At the r2SCAN+rVV10 level, ZnSbCl7 (space group P-1) shows a formation energy per atom of -1.08 eV/atom. At the r2SCAN level, BaSrCa2Si2 (space group Pmn21) shows a formation energy per atom of -0.54 eV/atom. At the r2SCAN+rVV10 level, Ag₂TiSnO₆ (space group Cmmm) shows a formation energy per atom of -1.57 eV/atom. At the r2SCAN level, CdBe₂O₃ (space group P-42₁m) shows a formation energy per atom of -2.35 eV/atom.